At the PBE0-D3(BJ)//ωB97X-D3(BJ) level, the gas-phase dissociative ionization e⁻ + Zr(iPr)(OMe)3 → Zr(iPr)(OMe)2 + OCH3⁺ (rearranged) + 2 e⁻ (remark: not checked against measurements) shows a thermodynamic energy threshold E_thr at 0 K of 12.22 eV.
At the ωB97M-V//ωB97X-D3(BJ) level, the gas-phase ion-pair formation e⁻ + CuCp(thf) → CuCp⁻ + THF⁺ + e⁻ (thf: tetrahydrofuran) (remark: not checked against measurements; a structure keeps a stray imaginary mode) shows a thermodynamic energy threshold E_thr at 0 K of 9.55 eV.
At the B2GP-PLYP-D3(BJ)//ωB97X-D3(BJ) level, the gas-phase ion-pair formation e⁻ + SiMe3Et → SiMe2Et⁺ + CH3⁻ + e⁻ (remark: not checked against measurements) shows a thermodynamic energy threshold E_thr at 0 K of 9.98 eV.
According to PBE0-D3(BJ)//ωB97X-D3(BJ), the gas-phase ion-pair formation e⁻ + Sr(allyl) → Sr⁺ + allyl⁻ + e⁻ (remark: not checked against measurements) has a thermodynamic energy threshold E_thr at 0 K of 6.85 eV.
At the B2GP-PLYP-D3(BJ)//ωB97X-D3(BJ) level, gas-phase dissociative attachment (e + SO(OH) → OH + SO⁻) (remark: not checked against measurements) shows a thermodynamic energy threshold E_thr at 0 K of 1.76 eV.
According to r2SCAN-D4//ωB97X-D3(BJ), the gas-phase dissociative ionization e⁻ + HfCl4(NH3) → HfCl3(NH3)⁺ + Cl + 2 e⁻ (remark: not checked against measurements) has a thermodynamic energy threshold E_thr at 0 K of 11.02 eV.
At the PBE0-D3(BJ)//ωB97X-D3(BJ) level, dissociative ionization of gaseous MoO2Cl(NH2) by electron impact to give MoO2Cl + NH2⁺ + 2 e⁻ (remark: not checked against measurements) shows a thermodynamic energy threshold E_thr at 0 K of 14.98 eV.
According to ωB97M-V//ωB97X-D3(BJ), the process SnCl3(NiPr2)(g) + e⁻ → SnCl3(g) + NiPr2⁺(g, rearranged) + 2e⁻ (remark: not checked against measurements) has a thermodynamic energy threshold E_thr at 0 K of 7.64 eV.
According to PBE0-D3(BJ)//ωB97X-D3(BJ), the gas-phase dissociative ionization e⁻ + Co(allyl)(CO)2 → Co(allyl)(CO)⁺ + CO + 2 e⁻ (remark: not checked against measurements; the double hybrid and the other functionals disagree) has a thermodynamic energy threshold E_thr at 0 K of 8.49 eV.
At the PBE0-D3(BJ)//ωB97X-D3(BJ) level, the gas-phase ion-pair formation e⁻ + TeMe(NHMe) → TeMe⁻ + NHMe⁺ (rearranged) + e⁻ (remark: not checked against measurements) shows a thermodynamic energy threshold E_thr at 0 K of 6.36 eV.
According to PBE0-D3(BJ)//ωB97X-D3(BJ), the gas-phase dissociative electron attachment e⁻ + In(vinyl)2 → In(vinyl)⁻ + C2H3 (remark: not checked against measurements) has a thermodynamic energy threshold E_thr at 0 K of 1.07 eV.
According to r2SCAN-D4//ωB97X-D3(BJ), the gas-phase dissociative ionization e⁻ + AsFBr → AsBr + F⁺ + 2 e⁻ (remark: not checked against measurements) has a thermodynamic energy threshold E_thr at 0 K of 21.87 eV.